crystal & symmetry & case & lab value & functional & result \\
\hline
HfNiSn half-Heusler & - & temperature: 300 & thermal conductivity = 6.7 W/(m K) (half-Heusler, 298 K) & r2SCAN meta-GGA & lattice thermal conductivity in its best direction at 300 K by the Boltzmann equation in r2SCAN 19.05 W/(m K); mean lattice thermal conductivity with one isotope of each element at 300 K by the Boltzmann equation in r2SCAN 19.96 W/(m K); share of the heat-carrying phonons' scattering that is by four-phonon collisions at 300 K by the Boltzmann equation in r2SCAN 3.5 %; free path beyond which half of the heat is carried at 300 K by the Boltzmann equation in r2SCAN 75.4 nm; lattice thermal conductivity along a at 300 K by the Boltzmann equation in r2SCAN 19.05 W/(m K); lattice thermal conductivity along b at 300 K by the Boltzmann equation in r2SCAN 19.05 W/(m K) \\
Gd₇BiNb₈O₃₂ & C2, #5 & share: 15 & - & HSE06 with 15% exact exchange & band gap by HSE06 with 15% exact exchange 4.18 eV \\
Zr₂MnFe₃ & R3̄m, #166 & (0001) face & - & r2SCAN meta-GGA & adsorption energy of COOH by r2SCAN -2.73 eV; adsorption energy of HCOO by r2SCAN -3.55 eV; adsorption energy of COOH less that of HCOO by r2SCAN 0.825 eV \\
Ba₂SrPd & Immm, #71 & - & - & r2SCAN meta-GGA & shear modulus 9 GPa; Young's modulus 21 GPa \\
Tm₄As₃Se & I4/mmm, #139 & neutral vacancy on the Se sublattice, in the selenium-rich limit & - & r2SCAN meta-GGA & formation energy 4.88 eV \\
HfNiSi₂ & P4/nmm, #129 & - & - & r2SCAN meta-GGA & formation energy -0.62 eV per atom \\
YMoB₃ & P2₁/m, #11 & - & - & r2SCAN meta-GGA & calculated band gap 0.00 eV \\
Zn₃Al₂S₆ & R3, #146 & - & - & r2SCAN+rVV10 & formation energy -1.09 eV per atom \\
Zn₈Ga₁₅SbO₃₂ & R3̄m, #166 & - & - & r2SCANh & calculated band gap 1.88 eV \\
LuBi15Zr8O40 & P1 & - & - & r2SCANh & calculated band gap 3.13 eV \\
Li₄PdSn & P3m1, #156 & (112̄0) face & - & RPBE & adsorption energy of S by RPBE -2.58 eV \\
BaPt & P6₃/mmc, #194 & (112̄4) face & - & r2SCAN+rVV10 & surface energy 0.86 J/m² \\
Sc4Bi3Se & Cmmm & - & - & r2SCAN meta-GGA & volume 25.4 Å³ per atom \\
Sr₄Cu₂O₇ & C2/m, #12 & - & - & r2SCAN+U & bulk modulus 107 GPa \\
alpha-BaCu₂Se₂ & - & (210) face & - & r2SCAN meta-GGA & surface energy 0.48 J/m² \\
Rb2MgV2O7 & P-421m & (102) surface & - & r2SCAN+U & surface energy 0.44 J/m² \\